First-principles data

PW91 run on (112̄0) rhombohedral Ga₂CS surface (space group R3m, rhombohedral), 7.0 Å film (remark: doubtful: it includes the strain energy of another functional's geometry) finished: surface formation energy = 0.96 J/m2
PBE run on MnP-type PdSi (space group Pnma), (010) surface, 5.2 Å film (remark: doubtful: it includes the strain energy of another functional's geometry) finished: surface formation energy = 1.43 J/m2
BLYP run on RhF3 (space group R-3c), (11-20) surface, 7.3 Å film (remark: doubtful: it includes the strain energy of another functional's geometry) finished: surface formation energy = 1.07 J/m2
MACE-MPA-0 (machine-learned potential) run on (112̄0) trigonal CdZnSeTe surface (space group P3m1, trigonal), 6.4 Å film finished: surface formation energy = 0.22 J/m2
PET-OMat-S (machine-learned potential) run on (010) orthorhombic TiIrSi₂ surface (space group Pmc2₁, orthorhombic), 14.0 Å film finished: surface formation energy = 1.45 J/m2
CHGNet 0.3.0 (machine-learned potential) run on HgCdSTe (space group P3m1), (11-20) surface, 4.4 Å film finished: surface formation energy = 0.05 J/m2
revPBE+D3(BJ) run on (110) cubic LiAg₂Cd surface (space group Fm3̄m, cubic), 11.7 Å film (remark: doubtful: it includes the strain energy of another functional's geometry) finished: surface formation energy = 1.31 J/m2
SevenNet-0 (machine-learned potential) run on (100) orthorhombic MgPb surface (space group Pmma, orthorhombic), 10.7 Å film finished: surface formation energy = 0.26 J/m2